1. CdInPS (space group #160): HSE06+D3 cell volume per atom 24.6 Å3/atom
2. CeGe₇O₁₆(112) (space group #5): r2SCAN (remark: perhaps lowered by a distortion) γ_surf 0.65 J m-2
3. Ta₃₆AgSi₁₇C₁₈ (space group #187): r2SCAN enthalpy of formation -0.55 eV/atom
4. BeHgSi₂As₄ (space group #82): HSE06 theoretical bandgap 1.68 eV
5. HgAs₂O₆(101̄1) (space group #162): r2SCAN+rVV10 γ_surf 0.98 J m-2
6. SmTaO₄(010) (space group #15), against: SiC: band alignment (HSE06, as a correction to r2SCAN) (remark: 4f levels left out) conduction-band discontinuity ΔE_C relative to cubic SiC at the HSE06 level 1.67 eV, HSE06 VBO for holes coming from cubic SiC 1.78 eV, minimum band offset relative to cubic SiC at the most stable surface (HSE06) 1.67 eV
7. Ca5V4O15 (space group P321): r2SCAN enthalpy of formation -2.94 eV/atom
8. Ac₃AuSiSe₇ (space group #173): r2SCAN+rVV10 rigidity modulus 29 GPa, elastic modulus 74 GPa
9. HgAl₂S₄ (space group #227): r2SCAN enthalpy of formation -0.97 eV/atom
10. Y₄PbSb₃ (space group #139): r2SCAN+rVV10 density 6.47 g cm⁻³, ΔE vs. competing phases 52 meV per atom, E_coh per atom 4.79 eV/atom, DOS at the Fermi level 0.33 per eV per atom
11. Sc₄Pt₁₂Be (space group #229), neutral Sc vacancy: r2SCAN change in total cell magnetization due to one vacancy 0.00 Bohr magnetons
12. Sc2RuGa (space group Fm-3m): r2SCAN total magnetic moment per atom 0.00 Bohr magnetons per atom
13. ordered AlSb₀.₅P₀.₅ (space group #122): r2SCAN theoretical smallest valence-to-conduction band separation at the same k-point 1.51 eV
14. CsAsS6 (space group Pmn21): r2SCAN+rVV10 rigidity modulus 5 GPa, elastic modulus 13 GPa
15. MnFeCrO4 (space group Imma): r2SCAN+U density 4.91 g cm⁻³, ΔE vs. competing phases 2 meV per atom
16. MgZnBe₂Te₄ (space group #20): HSE06 HSE06 hole complexity factor 0.9, smallest eigenvalue of the HSE06 hole effective mass tensor 0.42 m_0, HSE06 hole effective mass along the heaviest direction 1.05 m_0, smallest HSE06-calculated vertical energy distance from the hole band to the next band near the VB edge 0.12 eV, assured N_v*K* for holes (HSE06) 0.9, assured hole density-of-states effective mass (HSE06) 0.52 m_0
17. TlNb₃O₈ (space group #11): r2SCAN+rVV10 total magnetic moment per atom 0.00 Bohr magnetons per atom
18. L21 Fe₂TiSn: r2SCAN+rVV10 highest magnetic moment on any atom 2.14 Bohr magnetons, μ_0M 0.00 T, absolute value of the spin polarization at E_F 0.00 %
19. Rb₆Cu₃MnTa₂Se₄S₈(012) (space group #70): r2SCAN γ_surf 0.19 J m-2
20. Tm₂Ru₂Sn (space group #43): r2SCAN (remark: 4f moments left out; the magnetic order is undecided) total magnetic moment per atom 0.10 Bohr magnetons per atom
21. UTe₁₅O₄₈ (space group #148): r2SCANh enthalpy of formation -1.06 eV/atom
22. cinnabar (HgS) (space group P3121): r2SCAN+rVV10 average surface energy of the equilibrium crystal shape 0.37 J m-2, Wulff area ratio A_{hkl}/A_total for the dominant form 46 %, flatness of the Wulff polyhedron 1, elongation of the equilibrium morphology 1.55, Wadell sphericity of the Wulff polyhedron 0.89, formation energy ΔE_f for a 5 nm crystallite -0.167 eV/atom
23. CaZnS2 (space group P63mc): HSE06 theoretical bandgap 2.85 eV
24. NaPaSb2 (space group R-3m): r2SCAN+rVV10 density 6.61 g cm⁻³, ΔE vs. competing phases 87 meV per atom, E_coh per atom 3.92 eV/atom